First-principles data

Y2Sn2O5S2 in No. 139 by G0W0 from r2SCAN => onset energy of fast electron-initiated impact ionization (G0W0) 8.8 eV, calculated G0W0 band gap used for the impact ionization rates 2.57 eV, G0W0 onset of fast hole-initiated impact ionisation 7.2 eV, G_0W_0 lifetime τe at E − E_CBM = 15 eV 1.05 fs